We ran HSE06 on r2SCAN geometries on an In atom (neighbours O at 2.05, 2.08, 2.09, 2.26 and 2.45 Å; nearest metal Zn at 2.92 Å; 6.3 Å from the defect) at an O vacancy holding one H (charge 0; as H on metal; the missing O was bonded to 2 In and 1 Ga; nearest metals Ga at 1.7 Å, In at 2.0 Å, In at 2.4 Å, Ga at 3.3 Å and Zn at 3.4 Å) in a-InGaZnO4 (cooling rate 3 K/ps) (remark: a learned potential made the glass; it may ionize in a larger cell; this form is never the stable one in HSE06) and found that its integrated s spin density within the atom's PAW sphere is 0.009 electrons, its p-electron spin moment of the atom within its PAW sphere is 0.004 electrons and its d contribution to the atomic spin moment inside the PAW sphere is 0.001 electrons. When an In atom (neighbours O at 2.19, 2.21, 2.22, 2.24, 2.26 and 2.45 Å; nearest metal Ga at 3.10 Å; 7.64 Å from the defect) at an O vacancy holding one H (charge 0; as H on metal; the missing O was bonded to 4 In; nearest metals In at 2.0 Å, In at 2.3 Å, In at 2.4 Å, Ga at 3.4 Å and Ga at 3.6 Å) in amorphous indium-gallium oxide (1:2 In:Ga) is calculated with HSE06 on r2SCAN geometries (remark: a learned potential made the glass; it may ionize in a larger cell; this form is never the stable one in HSE06), the integrated s spin density within the atom's PAW sphere is 0.008 electrons, the p-electron spin moment of the atom within its PAW sphere is 0.001 electrons and the d contribution to the atomic spin moment inside the PAW sphere is 0.000 electrons. When an H atom (neighbours Ga at 1.69 Å (which has 3 O), Ga at 1.74 Å (3 O); nearest O at 2.60 and 2.63 Å) at an O vacancy holding one H (charge 0; as H on metal; the missing O was bonded to 2 Ga and 1 Zn; nearest metals Ga at 1.8 Å, Ga at 1.8 Å, Zn at 2.2 Å, Ga at 3.0 Å and Zn at 3.1 Å) in amorphous Ga-Zn oxide (Ga:Zn = 2:1) is calculated with LAK on r2SCAN geometries (remark: a learned potential made the glass; this form is never the stable one in HSE06), the integrated s spin density within the atom's PAW sphere is 0.000 electrons.